DFT results

PBE+D3(BJ) run on ZrS2, 2D sheet, two monolayers stacked with a 180° twist, sulfur above zirconium finished: ionisation energy = 6.40 eV
HSE run on Cd2PCl, 2D sheet, parallel bilayer, Cd-on-Cd stacking (remark: doubtful) finished: ionisation energy = 4.85 eV
GGA-PBEsol run on MoSeTe, sheet, two layers, turned 180°, Se over Mo (remark: doubtful) finished: ionisation energy = 4.27 eV
r²SCAN run on WTe2, 2D sheet, two monolayers stacked with a 180° twist, tellurium over hollow sites finished: ionisation energy = 4.81 eV
HSE06@PBE run on PbSe, 2D sheet, two monolayers stacked with a 180° twist, lead over hollow sites (remark: doubtful) finished: ionisation energy = 6.35 eV
HSE run on ZrSSe, 2D sheet, bilayer, parallel stacking, Se over Zr (remark: doubtful) finished: ionisation energy = 6.09 eV
PBE+D2 run on MoSe2, 2D sheet, bilayer, parallel stacking, Se over Mo finished: ionisation energy = 5.13 eV
HSEsol run on Bi2Te3, 2D sheet, double layer, interlayer rotation 180°, Te–Te eclipsed across the interface finished: ionisation energy = 5.53 eV
PBE+D3(BJ) run on Tl2O, 2D sheet, 180°-twisted bilayer with Tl directly above non-interfacial Tl finished: ionisation energy = 4.72 eV
r2SCAN+rVV10 run on MoS2, 2D sheet, parallel bilayer, S-on-S stacking finished: ionisation energy = 5.90 eV
LDA run on WSe2, sheet finished: ionisation energy = 5.37 eV
LDA run on BiSbSeTe2, sheet finished: ionisation energy = 5.36 eV